Calculated properties

a single Ni adatom on Rh(110); transition-state theory on r²SCAN+rVV10 with PBEsol's prefactor (remark: this method missed its lab check on barriers; the slab's magnetism may be an artefact; the prefactor is assumed, and may be tenfold off); rate per path of exchange with a surface atom (25 °C) 4.1 s⁻¹; rate per path of exchange with a surface atom (100 °C) 910 s⁻¹; rate per path of exchange with a surface atom (250 °C) 440000 s⁻¹; rate per path of exchange with a surface atom (400 °C) 1.3e+07 s⁻¹